Computed values

Task: estimate the r²SCAN+rVV10 result for clausthalite (PbSe).
Answer: E$_{form}$ -0.7 eV atom⁻¹
When it is measured, the formation enthalpy is -102.9 kJ/mol (298 K).

Q: What does r²SCAN give for a disordered solid solution of InP$_{0.033}$N$_{0.967}$ (P6$_3$mc)?
A: The E$_{form}$ is -0.1 eV atom⁻¹.

Task: estimate the r²SCAN+U result for a disordered solid solution of LaRh$_{0.5}$Ti$_{0.5}$O$_3$ (Pnma).
Answer: E$_{form}$ -3.1 eV atom⁻¹

Q: What does r²SCAN+rVV10 give for TlNb$_2$PS$_{10}$ (Pc)?
A: The E$_{form}$ is -0.7 eV atom⁻¹.

Task: estimate the r²SCAN result for a disordered solid solution of Cu$_2$CdSiSe$_3$S (Pmn2$_1$).
Answer: E$_{form}$ -0.5 eV atom⁻¹

Q: What does r²SCAN give for a disordered solid solution of Sr$_{0.5}$Ba$_{1.5}$In$_2$O$_5$ (Ima2)?
A: The E$_{form}$ is -2.3 eV atom⁻¹.

Q: What does r²SCAN+rVV10 give for Mo$_2$SeS$_3$ (P3m1)?
A: The E$_{form}$ is -0.9 eV atom⁻¹.

Task: estimate the r²SCAN result for SrZnF4 (I41/a).
Answer: E$_{form}$ -3.4 eV atom⁻¹

Task: estimate the r²SCAN result for a disordered solid solution of Cr$_{0.75}$Hf$_{0.25}$N (Fm$\bar{3}$m).
Answer: E$_{form}$ -1.1 eV atom⁻¹